Computed values

Calculations on Fe5Hg in Cmmm with vdW-DF-cx (remark: doubtful: it includes the strain energy of another functional's geometry) yield an energy of formation of 0.2 eV/atom.
With MACE-MPA-0 (machine-learned potential), we obtain for PtSnTe6Ti in R3 (remark: doubtful: it includes the strain energy of another functional's geometry) an energy of formation of -0.4 eV/atom.
With LAK, we obtain for C2Li2N2SeTe in P3m1 (remark: doubtful: it includes the strain energy of another functional's geometry) an energy of formation of -0.3 eV/atom.
Calculations on BrF2I3Rb2 in Cmcm (50% unlike-species pairs, Amm2 ordering) with DFT (r2SCAN) yield an energy of formation of -1.6 eV/atom.
With DFT (r2SCAN), we obtain for V4GaGeC2 in P-6m2 an energy of formation of -0.6 eV/atom.
With LAK, we obtain for BaBi4CaMg4 in Cmmm (remark: doubtful: it includes the strain energy of another functional's geometry) an energy of formation of -0.4 eV/atom.
Calculations on MgHg2Zn2Te5 in R3m (R3m order with 29% unlike pairs) with DFT (PBEsol) yield an energy of formation of -0.4 eV/atom.
With vdW-DF2, we obtain for Li2SiSe2S in Cmc21 an energy of formation of -1.0 eV/atom.
Calculations on Ag4CoNi2Pt in I4mm with DFT (PBEsol) yield an energy of formation of 0.3 eV/atom.
Calculations on As3Cd2CsMg2 in Pmmm with rSCAN (remark: doubtful: it includes the strain energy of another functional's geometry) yield an energy of formation of -0.6 eV/atom.
With DFT (PBEsol), we obtain for Ca4CdNi4 in C2/m an energy of formation of -0.2 eV/atom.
With hybrid DFT (HSE06), we obtain for As2PSc4Se in P4/mmm an energy of formation of -1.7 eV/atom.
With DFT (r2SCAN), we obtain for HfTi3C4 in Pmmm an energy of formation of -0.2 eV/atom.
With SevenNet-0 (machine-learned potential), we obtain for stannite Cu2ZnSiTe4 in I-42m an energy of formation of -0.2 eV/atom.
Calculations on AlCa2Zn7 in P-4m2 with hybrid DFT (HSE06) yield an energy of formation of -0.2 eV/atom.
With vdW-DF-cx, we obtain for Cs2TiF2Br4 in C2/m an energy of formation of -2.5 eV/atom.
With PBEsol+SOC, we obtain for cadmium polonide in F-43m an energy of formation of -0.1 eV/atom.
With optB86b-vdW, we obtain for CdPbSTe in R3m (remark: doubtful: it includes the strain energy of another functional's geometry) an energy of formation of -0.5 eV/atom.
With revTPSS, we obtain for Cl6InW in F-43m (remark: doubtful: it includes the strain energy of another functional's geometry) an energy of formation of -0.8 eV/atom.
Calculations on HfVW2O10 in Cm with DFT (r2SCAN) yield an energy of formation of -2.6 eV/atom.
Calculations on LaAu3As2 in C2/m with WC (remark: doubtful: it includes the strain energy of another functional's geometry) yield an energy of formation of -0.4 eV/atom.
With PET-OMat-S (machine-learned potential), we obtain for Ta4Mo2C3 in P3m1 an energy of formation of -0.5 eV/atom.
With PET-OMat-S (machine-learned potential), we obtain for C5Mo2Ta2Zr in C2/m an energy of formation of -0.4 eV/atom.
Calculations on BaO3V in Cmmm with DFT (PBEsol) yield an energy of formation of -2.8 eV/atom.
With hybrid DFT (HSE06), we obtain for RuTi3 in P4/mmm (remark: doubtful: it includes the strain energy of another functional's geometry) an energy of formation of -0.4 eV/atom.
Calculations on C26H12Te8 in P-1 with rVV10 yield an energy of formation of 0.3 eV/atom.
With PBEsol+D3, we obtain for HgTe2Zn in P3m1 (remark: doubtful: it includes the strain energy of another functional's geometry) an energy of formation of -0.2 eV/atom.
With PET-OMAD-S (machine-learned potential), we obtain for Al2CaSb2 in R-3m an energy of formation of -0.4 eV/atom.
With MACE-MPA-0 (machine-learned potential), we obtain for RhSbTe in Pmn2_1 an energy of formation of -0.5 eV/atom.
With PET-OMat-S (machine-learned potential), we obtain for TiAgCuAl in F-43m an energy of formation of -0.2 eV/atom.
Calculations on CrN4Nb2Ti in R3m with DFT-LDA (remark: doubtful: it includes the strain energy of another functional's geometry) yield an energy of formation of -1.7 eV/atom.
With SG4, we obtain for Ag6CuSn2 in P-62m an energy of formation of 0.0 eV/atom.